- NbSnPt2S8 (P2/m, no. 10): HSE06 theoretical E_g 0.00 eV
- C50H48N6Se2 (P-1): LDA (remark: doubtful) m_e* 2.41 m0
- AlTaNi2 (P4/mmm, no. 123): mBEEF DOS within ~0.2 eV of E_F 0.656 states/eV per atom
- Ga5N2P3 (R3m): PET-OMat-S (machine-learned potential) volume 17.1 A^3/atom